Calculated properties

PBEsol on rescaled r²SCAN geometries (VASP) gives As substituting for Si at the (0001) single Shockley-type stacking fault, (3,1) in Zhdanov notation, in SiC (silicon carbide) (No. 186) (4H polytype, Zhdanov notation read towards the Si face, charge state +1) (remark: not checked against measurements; uncertain by about 0.005 eV from the potential step across the fault) a segregation energy (on the site nearest the fault plane, negative if bound, from the bulk's hexagonal site, from the side of the polar fault on which the guest's energy is lower) of 0.024 eV and a segregation energy (on the lowest site near the fault, negative if bound, from the bulk's hexagonal site, from the side of the polar fault on which the guest's energy is lower) of -0.003 eV.

r²SCAN (VASP) predicts that Ti on Ge's site at the extrinsic stacking fault on (111) in Ge (Fd-3m) (charge 0) (remark: not checked against measurements) has an E_seg at the site nearest the fault plane, negative for binding of -0.073 eV, a segregation energy at the lowest-energy site near the fault (negative = bound) of -0.115 eV and a change in fault energy per 1% of sites, estimated for a dilute random solid solution of -7.4 mJ/m².

PBEsol on r²SCAN geometries predicts that As substituting for N at the I1 intrinsic stacking fault on (0001) in AlN (aluminum nitride) (No. 186) (q = 0) (remark: not checked against measurements) has an E_seg at the site nearest the fault plane, negative for binding of -0.236 eV.

PBEsol on r²SCAN geometries gives chlorine at a substitutional copper site at the extrinsic stacking fault on the (111) plane in Cu (copper) (No. 225) (remark: not checked against measurements) an E_seg at the site nearest the fault plane, negative for binding of -0.150 eV.

HSE06 on r²SCAN geometries gives substitutional In solute on the Cd site at the (0001) deformation fault (I2) in CdS (cadmium sulfide) (No. 186) (q = +1) (remark: not checked against measurements) a dopant segregation energy at the site closest to the fault plane, taken from the side of the polar fault with the lower dopant energy, negative values meaning segregation is favored of 0.044 eV and a minimum segregation energy over sites near the planar fault, for the side of the polar fault on which the defect has the lower energy, negative if bound to the fault of 0.008 eV.

r2SCAN predicts that Sb solute atom at an Ru lattice site, coherent TB on (10-11), in Ru (ruthenium) (No. 194) (remark: not checked against measurements) has a segregation energy at the smaller site in the fault plane (negative = bound) of -0.327 eV.

r2SCAN predicts that lanthanum on the iridium sublattice at the γ_us configuration for (111) slip by 1/6[11-2] in Ir (iridium) (No. 225) (remark: not checked against measurements) has an E_seg at the site nearest the fault plane, negative for binding of -0.801 eV and a change in fault energy per 1% of sites, estimated for a dilute random solid solution of -47.6 mJ/m².

HSE06 on r²SCAN geometries predicts that substitutional P on the Sb site at the (111) intrinsic stacking fault in GaSb (gallium antimonide) (No. 216) (q = 0) (remark: not checked against measurements) has an E_seg at the site nearest the fault plane, negative for binding of 0.023 eV and a segregation energy at the lowest-energy site near the fault (negative = bound) of 0.003 eV.

rev-vdW-DF2 predicts that a single Hf-for-Ni substitution in the outermost atomic layer of the Ni-terminated (100) facet of δ-Ni2Si (b < a < c setting) (remark: this method missed its lab check on pure metals) has a segregation energy ΔE_seg referenced to a like site 4.4 Å beneath the surface (negative values favour this site) of -0.26 eV.

PBEsol on rescaled r²SCAN geometries (VASP) gives Ge on Sb's site at the intrinsic stacking fault on (111) in InSb (F-43m) (charge -1) (remark: not checked against measurements; uncertain by about 0.005 eV from the potential step across the fault) a dopant segregation energy at the site closest to the fault plane, taken from the side of the polar fault with the lower dopant energy, negative values meaning segregation is favored of 0.039 eV and a minimum segregation energy over sites near the planar fault, for the side of the polar fault on which the defect has the lower energy, negative if bound to the fault of 0.012 eV.

HSE06 on r²SCAN geometries predicts that substitutional Ga on the Al site at the (111) intrinsic stacking fault in AlAs (aluminum arsenide) (No. 216) (q = 0) (remark: not checked against measurements) has an E_seg at the site nearest the fault plane, negative for binding of 0.008 eV and a segregation energy at the lowest-energy site near the fault (negative = bound) of 0.001 eV.

PBEsol on r²SCAN geometries predicts that Ge substituting for As at the (110) antiphase boundary in InAs (indium arsenide) (No. 216) (after a lateral shift from the ideal structure, charge state -1) (remark: not checked against measurements; the reference site may not be converged) has an E_seg at the site nearest the fault plane, negative for binding of -0.342 eV.